Calculated properties

Crystal & Symmetry & Functional & Result \\
\hline
C13H13ClFNO6 & P21 & r2SCAN+rVV10 & E_f -0.4 eV per atom \\
SrPdCu2 & Pmmn & r²SCAN & volume per atom 20 Å^3/atom \\
NiPd₂Te₄ & C2/m, #12 & r²SCAN & Fermi-level density of states g(EF) in the presence of SOC 0.48 per eV per atom \\
LaPtSi₂ & Cmcm, #63 & r²SCAN & unscreened Drude plasma energy 4.55 eV; minimum unscreened ħω_p over polarizations 3.35 eV; lowest bulk plasmon energy 15.60 eV; solar energy absorption of an opaque layer 45 %; daylight transmission at 10 nm thickness 30 %; hyperbolic spectral bandwidth Δ(ħω) 0.00 eV \\
NbNi₁₅Al₄ & P4/mmm, #123 & r²SCAN & ρλ figure of merit along the worst transport axis 55.9 ×10⁻¹⁶ Ω m²; current spin polarization 19 % \\
La₄SnSbTe₂ & P2/m, #10 & r2SCAN+rVV10 & density of states at the Fermi level 0.30 per eV per atom \\
Rb6I2Br3 & C2/m & r2SCAN+rVV10 & volume per atom 48 Å^3/atom \\
MgB₁₂ & Fm-3m, #225 & r2SCAN shifted to the HSE06 gap & 589 nm absorption coefficient due to k-conserving transitions 5.1 per μm; ideal solar cell efficiency η (thickness L = 0.5 μm, direct absorption) 11.0 % \\
LaY₂N₃ & C2/m, #12 & r²SCAN & minimum yttrium–nitrogen bond distance d_min 2.44 Å; minimum lanthanum–nitrogen bond distance d_min 2.58 Å \\
La₆Mg₂₃Bi & Fm-3m, #225 & r²SCAN & K0 39 GPa \\
Ba₄MnP₄ & P4₂/nmc, #137 & r2SCAN+rVV10 & single-crystal elastic constant C11 58.2 GPa; single-crystal elastic constant C12 40.8 GPa; single-crystal elastic constant C13 26.7 GPa; single-crystal elastic constant C33 76.6 GPa; single-crystal elastic constant C44 16.0 GPa; single-crystal elastic constant C66 26.9 GPa \\
BaRh2GeP & I4mm & r²SCAN & Bader partial charge averaged over Ba sites 1.32 e; Bader partial charge averaged over Rh sites -0.36 e; Bader partial charge averaged over Ge sites -0.16 e; Bader partial charge averaged over P sites -0.44 e \\